Calculated properties

We ran DFT-r2SCAN on Zr3Mo2Ga3B [P63/mcm] (species: O2) and found that its energy release (−ΔE) on reactive uptake of O2 is 10.47 eV per molecule and its first-step O2 uptake by mass is 1.1 %. We ran DFT-r2SCAN on NiMgPu [Cmcm] (species: O2) and found that its energy release (−ΔE) on reactive uptake of O2 is 11.72 eV per molecule and its first-step O2 uptake by mass is 4.9 %. We ran DFT-r2SCAN on Pd5Y2Sr3 [P4/mmm] (species: O2) and found that its energy release (−ΔE) on reactive uptake of O2 is 11.68 eV per molecule and its first-step O2 uptake by mass is 1.2 %. We ran DFT-r2SCAN on PdLaSi3 [I4mm] (species: O2) and found that its energy release (−ΔE) on reactive uptake of O2 is 9.73 eV per molecule and its first-step O2 uptake by mass is 4.0 %.